[r²SCAN+rVV10] K2AlCl4F [P4/mmm, #123]: net magnetic moment μ = 0.00 Bohr magnetons per atom
[DFT-HSE06] CsTlTe2 [I4/mcm]: net magnetic moment μ = 0.00 Bohr magnetons per atom